Simulation summary

Formula; Symmetry; Method; Remark; Result
Cs3Ag2F6; C2/c; r2SCAN+rVV10; the magnetic order is undecided; total magnetic moment per atom 0.09 Bohr magnetons per atom
V7Mo(11-20); R-3m; r²SCAN; -; surface energy σ 2.55 J/m^2
Zr3N2; R-3c; GGA-PBEsol; -; formation energy -1.58 eV atom⁻¹
disodium metasilicate (Na2SiO3); Cmc2_1; r²SCAN; -; total magnetic moment per atom 0.00 Bohr magnetons per atom
LaAuSb2(201); P4/nmm; r2SCAN+rVV10; -; surface energy σ 0.96 J/m^2
magnesium ditantalate (MgTa2O6); Pbcn; r²SCAN; -; formation energy -3.15 eV atom⁻¹
KGd(CO3)2; C2/c; r²SCAN; -; bulk modulus B_0 57 GPa
MnNi6As; P4/mmm; r²SCAN; -; minimum anti-site pair energy -0.01 eV